Computed values

At the HISS level, KPtH3 (P63/mmc) shows a cell volume per atom of 15.1 A^3/atom.